Calculated properties

Within optB86b-vdW, a (001)-oriented film of MoSi2 (molybdenum disilicide) (t ≈ 8 Å, outermost Si atoms replaced with Al) is found to have a work function of 3.49 eV.
Scandium at the titanium position in a sheet of TiSe2 (titanium diselenide) (doped with 25% scandium) was studied in r2SCAN meta-GGA (remark: doubtful), where its work function equals 6.24 eV.
Within rev-vdW-DF2, the neutral tellurium vacancy (next to 2 Hf and 1 Ti) in a sheet of TiHfTe4 (supercell size: 36 atoms) is found to have a work function of 4.79 eV.
Within r2SCAN meta-GGA, CuNa2O2 (0 1 0) (Immm) (4.5-Å-thick slab) is found to have a work function of 2.82 eV.
Within r2SCAN meta-GGA, a (001) film of CoNiGeSi (about 9 Å thick (on the ordered crystal's own axes), with Ir for the outermost Co) is found to have a work function of 4.67 eV.
Within GGA-PBEsol, FeB-type hafnium monosilicide (0 0 1) (5.2-Å-thick slab) is found to have a work function of 4.22 eV.
The (0001) surface of LiZn3 (P63/mmc) (4.4 Å film) was studied in r2SCAN meta-GGA, where its work function equals 3.85 eV.
Within AM05, C54 titanium disilicide (0 1 0) (6.2-Å-thick slab) is found to have a work function of 4.51 eV. In experiments on TiSi2 (Fddd), the work function is 3.95 eV.